DFT results

At the mBEEF level, Al-site In (site 2 of 3) in Sr$_{2}$AuAg$_{3}$Al$_{4}$ (space group C222) (1 in every 12 substituted) shows a DOS near E$_{F}$ (about ±0.4 eV) of 0.455 states/eV per atom.
According to r2SCAN+rVV10, Au-site Pd (13-fold site) in Ni$_{3}$Au$_{4}$ (space group I4/mmm) (1 in every 20 substituted) has a DOS near E$_{F}$ (about ±0.4 eV) of 0.775 states/eV per atom, a degree of spin polarisation around E$_{F}$ of -61.63 %, a total magnetic moment per cell of 10.39 Bohr magnetons and a maximum spin magnetic moment on a single atom of 0.801 Bohr magnetons.
According to LDA, NbIr2 (space group P-1) has a DOS near E$_{F}$ (about ±0.4 eV) of 0.733 states/eV per atom.
According to WC, a neutral Pd antisite on the Sb site (4-fold site) in Ca$_{2}$Pd$_{4}$AgSb$_{3}$ (space group P$\bar{4}$m2) (30-atom simulation cell) has a DOS near E$_{F}$ (about ±0.4 eV) of 0.480 states/eV per atom.
At the HSE06 level, a neutral Ti antisite on the Cu site (12-fold site) in Ti$_{3}$Cu$_{4}$Si$_{2}$ (space group P$\bar{6}$2m) (27-atom simulation cell) shows a DOS near E$_{F}$ (about ±0.4 eV) of 0.421 states/eV per atom.
At the r2SCAN+rVV10 level, Pt-site Be in PtTe (space group R$\bar{3}$m) (1 in every 14 substituted) shows a DOS near E$_{F}$ (about ±0.4 eV) of 0.442 states/eV per atom.
At the PBEsol level, C-site N in γ-molybdenum monocarbide (1 in every 18 substituted) shows a DOS near E$_{F}$ (about ±0.4 eV) of 0.200 states/eV per atom.
According to PBEsol, a neutral H interstitial in Zr3AlO (space group Cmcm) (30-atom cell) has a DOS near E$_{F}$ (about ±0.4 eV) of 0.585 states/eV per atom.
According to HSE03, Sc substituting for Ni in Ni2B (space group I4/mcm) (1 in 16) has a DOS near E$_{F}$ (about ±0.4 eV) of 0.365 states/eV per atom.
According to r2SCAN+SOC, BaPdCuSb$_{2}$ (space group P4/nmm) has a DOS near E$_{F}$ (about ±0.4 eV) of 0.379 states/eV per atom.
According to r2SCAN, ZnIn5Te8 (space group C2) has a DOS near E$_{F}$ (about ±0.4 eV) of 0.410 states/eV per atom.
At the PBEsol level, Y$_{2}$Ga$_{3}$Al$_{3}$ (space group R$\bar{3}$m) shows a DOS near E$_{F}$ (about ±0.4 eV) of 0.358 states/eV per atom.
At the vdW-DF-C09 level, AgCu8Sn3 (space group C2) (remark: doubtful) shows a DOS near E$_{F}$ (about ±0.4 eV) of 0.260 states/eV per atom.
At the r2SCAN level, Ir$_{6}$CoNi (space group C2/m) shows a DOS near E$_{F}$ (about ±0.4 eV) of 0.929 states/eV per atom, a degree of spin polarisation around E$_{F}$ of -17.05 % and a maximum spin magnetic moment on a single atom of 2.001 Bohr magnetons.
At the AM05 level, Mg-site Sn (11-fold site) in Mg$_{4}$Ag$_{2}$Cu (space group R$\bar{3}$m) (1 in every 16 substituted) shows a DOS near E$_{F}$ (about ±0.4 eV) of 0.332 states/eV per atom.
At the HSE06 level, CrNbCN (space group R3m) shows a DOS near E$_{F}$ (about ±0.4 eV) of 0.141 states/eV per atom, a degree of spin polarisation around E$_{F}$ of -90.57 % and a maximum spin magnetic moment on a single atom of 2.419 Bohr magnetons.
At the HSE06 level, RuZn$_{4}$Cd$_{2}$ (space group I4/mmm) shows a DOS near E$_{F}$ (about ±0.4 eV) of 0.308 states/eV per atom and a ΔE$_{mix}$ vs. Fm$\bar{3}$m RuZn$_{6}$ and Fm$\bar{3}$m RuCd$_{6}$ of 58.92 meV per atom.
According to r2SCAN, Mn substituting for Rh in MgZrRuRh (space group F-43m) (1 in 8) has a DOS near E$_{F}$ (about ±0.4 eV) of 0.509 states/eV per atom, a degree of spin polarisation around E$_{F}$ of -6.90 %, a total magnetic moment per cell of 4.158 Bohr magnetons and a maximum spin magnetic moment on a single atom of 3.922 Bohr magnetons.
At the r2SCAN level, Y-site Ca (15-fold site) in Y$_{5}$AgZn$_{2}$ (space group Fmmm) (1 in every 20 substituted) shows a DOS near E$_{F}$ (about ±0.4 eV) of 1.030 states/eV per atom.
According to HSE06, W-site Sb (site 2 of 4) in WSiC$_{2}$ (space group R3m) (25% Sb doping) has a DOS near E$_{F}$ (about ±0.4 eV) of 0.283 states/eV per atom.
At the r2SCAN level, ZrIrCuGa (space group F$\bar{4}$3m) shows a DOS near E$_{F}$ (about ±0.4 eV) of 0.590 states/eV per atom.
According to r2SCAN, Ge-site Cu in D019 Fe$_{3}$Ge (1 in every 6 substituted) has a DOS near E$_{F}$ (about ±0.4 eV) of 0.595 states/eV per atom, a degree of spin polarisation around E$_{F}$ of -33.42 %, a total magnetic moment per cell of 45.98 Bohr magnetons and a maximum spin magnetic moment on a single atom of 2.709 Bohr magnetons.
At the r2SCAN+rVV10 level, CsCl-type RhIn shows a DOS near E$_{F}$ (about ±0.4 eV) of 0.488 states/eV per atom.
According to HSE06, a neutral vacant Sc site (next to 12 Al, 1 Hf and 3 Sc) in Sc$_{3}$HfAl$_{8}$ (space group P3m1) (36-atom simulation cell) has a DOS near E$_{F}$ (about ±0.4 eV) of 0.427 states/eV per atom.
According to BEEF-vdW, Ga-site Si in Hf$_{3}$Co$_{3}$Ga (space group Cmcm) (1 in every 6 substituted) has a DOS near E$_{F}$ (about ±0.4 eV) of 0.854 states/eV per atom.
At the PBEsol level, a neutral vacant C site (next to 6 Mo) in VMo$_{3}$Ga$_{2}$C$_{2}$ (space group P3m1) (32-atom simulation cell) shows a DOS near E$_{F}$ (about ±0.4 eV) of 0.562 states/eV per atom.
At the HSE06 level, a neutral vacant Cr site in TaWCr$_{2}$ (space group Fm$\bar{3}$m) (32-atom simulation cell) shows a DOS near E$_{F}$ (about ±0.4 eV) of 0.607 states/eV per atom.
At the WC level, Co$_{5}$Cu$_{2}$Al$_{7}$ (space group P4/mmm) shows a DOS near E$_{F}$ (about ±0.4 eV) of 0.419 states/eV per atom.
According to r2SCAN, a neutral Au vacancy (10-fold site) in Au7AgGa2Sb2 (space group I4/mmm) (24-atom cell) has a DOS near E$_{F}$ (about ±0.4 eV) of 0.374 states/eV per atom.
At the PBEsol level, ScHfN$_{2}$ (space group P4/mmm) shows a DOS near E$_{F}$ (about ±0.4 eV) of 0.218 states/eV per atom.
According to r2SCAN+SOC, a neutral vacant Mg site (site 3 of 3) in Sr$_{2}$Mg$_{4}$SnGe$_{3}$ (space group P$\bar{4}$m2) (30-atom simulation cell) has a DOS near E$_{F}$ (about ±0.4 eV) of 0.296 states/eV per atom.
According to PBEsol, Ni$_{5}$Ru$_{3}$ (space group Amm2) has a DOS near E$_{F}$ (about ±0.4 eV) of 1.566 states/eV per atom and a mixing energy relative to Ru and Ni in the P63/mmc structure of 102.1 meV per atom.